First-principles data

SG4 gives a neutral K interstitial in BaSi2 (P4332) (24-atom cell, Si-rich) a formation energy of 4.6 eV.
SevenNet-0+D3(BJ) (machine-learned potential) gives a neutral aluminum vacancy (next to 3 P and 1 Sb) in Al3In3P5Sb (Cm, #8) (36-atom cell, from the pure elements) a formation energy of 2.2 eV.
DFT (PBEsol) gives a neutral interstitial hydrogen atom in BeO (P6_3/m, #176) (36-atom cell, Be-rich) a formation energy of 2.4 eV.
PET-MAD-S 1.6 (machine-learned potential) gives a neutral Hf-on-Cu antisite (12-fold site) in Hf3Cu4Si2 (P-62m) (27-atom cell, from the pure elements) a formation energy of 1.1 eV.
DFT (PBEsol) gives a neutral Zr vacancy in ZrRhAs (F-43m) (24-atom cell, from the pure elements) a formation energy of 5.0 eV.
hybrid DFT (HSE06) gives a neutral aluminum antisite on the niobium site in AlCr3Nb2 (R-3m, #166) (24-atom cell, from the pure elements) (remark: doubtful: it includes the strain energy of another functional's geometry) a formation energy of 0.9 eV.
DFT (LDA) predicts that a neutral tin interstitial in Sn3Sr5 (Fmmm, #69) (32-atom cell, Sn-rich) (remark: doubtful: it includes the strain energy of another functional's geometry) has a formation energy of -0.1 eV.
hybrid DFT (HSE06) predicts that a neutral tellurium vacancy (site 1 of 4) in Cd7MgTe8 (Fmm2, #42) (32-atom cell, from the pure elements) has a formation energy of 3.0 eV.
DFT (r2SCAN) predicts that a neutral Sb-on-Ag antisite in AgIn3Sb2Te2 (P-4m2) (32-atom cell, from the pure elements) has a formation energy of 2.1 eV.
rev-vdW-DF2 gives a neutral barium interstitial in In2PdPtBa (P4/nmm, #129) (30-atom cell, from the pure elements) (remark: doubtful: it includes the strain energy of another functional's geometry) a formation energy of 2.8 eV.
DFT (r2SCAN) predicts that a neutral Ge-on-Se antisite (site 3 of 5) in Ge7SSe5Te (Cm) (42-atom cell, from the pure elements) (remark: doubtful: it includes the strain energy of another functional's geometry) has a formation energy of 1.5 eV.
MS0 predicts that a neutral Pb vacancy (site 2 of 6) in Pb8Se3Te5 (Pmm2) (32-atom cell, from the pure elements) (remark: doubtful: it includes the strain energy of another functional's geometry) has a formation energy of 2.0 eV.
DFT (r2SCAN) gives a neutral antimony antisite on the scandium site (10-fold site) in BiNi2Sc2Sb (R3m, #160) (24-atom cell, from the pure elements) a formation energy of 3.4 eV.
MACE-MPA-0 (machine-learned potential) predicts that a neutral S-on-Sn antisite (site 1 of 4) in Sn4S3Se2Te3 (P3m1) (36-atom cell, from the pure elements) (remark: doubtful: it includes the strain energy of another functional's geometry) has a formation energy of 1.8 eV.
DFT (r2SCAN) predicts that a neutral Ba vacancy (11-fold site) in Ba2SiS4 (P21/m) (28-atom cell, from the pure elements) has a formation energy of 8.2 eV.
hybrid DFT (HSE06) predicts that a neutral palladium antisite on the scandium site in Al3Pd2Sc3Si (P31m, #157) (54-atom cell, from the pure elements) (remark: doubtful: it includes the strain energy of another functional's geometry) has a formation energy of 0.5 eV.
DFT (PBEsol) predicts that a neutral Cr-on-Te antisite (next to 2 Cr and 1 V) in InCr3VTe8 (R3m) (26-atom cell, from the pure elements) has a formation energy of 4.0 eV.
PET-MAD-S 1.6 (machine-learned potential) predicts that a neutral Cr vacancy in Nb3Cr (Fm-3m) (32-atom cell, Nb-rich) has a formation energy of 2.7 eV.
DFT (LDA) predicts that a neutral boron vacancy in NiRu2B2 (P4/mbm, #127) (40-atom cell, from the pure elements) (remark: doubtful: it includes the strain energy of another functional's geometry) has a formation energy of 1.0 eV.
DFT (PBEsol) predicts that a neutral carbon vacancy (site 2 of 3) in Nb3TiC3 (R3m, #160) (28-atom cell, from the pure elements) has a formation energy of 1.7 eV.
DFT (PBEsol) predicts that a neutral indium vacancy (site 2 of 4) in Ga3In4As2Sb5 (P1, #1) (28-atom cell, from the pure elements) has a formation energy of 0.6 eV.
DFT (PBEsol) gives a neutral tellurium interstitial in Cd6SSe2Te3 (Pmm2, #25) (24-atom cell, from the pure elements) a formation energy of 1.5 eV.
DFT (PBEsol) gives a neutral zinc vacancy in Zn2MgO3 (P-3m1, #164) (24-atom cell, from the pure elements) a formation energy of 4.7 eV.
PET-OMat-S (machine-learned potential) predicts that a neutral hafnium antisite on the iron site in Fe4HfGe2 (P4_2/mnm, #136) (28-atom cell, from the pure elements) has a formation energy of 0.5 eV.